Calculated properties

GaAl4N2P3 [I-4m2], -1.6% biaxial strain in the (001) plane by DFT-HSE06 -> calculated VBM–CBM gap 0.39 eV
NbLiCu4 [F-43m, No. 216], in the NbPdCu4 lattice by MS1 -> D(E) averaged from about 0.2 eV below to about 0.2 eV above EF 0.620 states/eV per atom
Ga4PAs2Sb [R3m, No. 160] by AM05 -> calculated VBM–CBM gap 0.00 eV
Hf2Se3Te [Cm, No. 8] by rVV10 (remark: without LO-TO splitting) -> highest optical phonon frequency at Γ 200 1/cm
VSn2S6 [R-3, No. 148], in the ZrSn2S6 lattice by DFT (LDA) -> D(E) averaged from about 0.2 eV below to about 0.2 eV above EF 0.462 states/eV per atom
Ca2LaNbO6 [R-3, No. 148] by HSE06+BSE (remark: doubtful) -> exciton binding energy (lowest direct state) 1.082 eV, lowest bright exciton energy 4.356 eV, n(589 nm) with excitonic effects 2.183
Ta5W [C2/m, No. 12] by EAM (force field) -> volume 17.6 Å³/atom
SrPtZn2 [R-3m, No. 166], in the SrPtAl2 lattice by BEEF-vdW -> D(E) averaged from about 0.2 eV below to about 0.2 eV above EF 0.483 states/eV per atom, mean Fermi speed 5.641 10⁵ m/s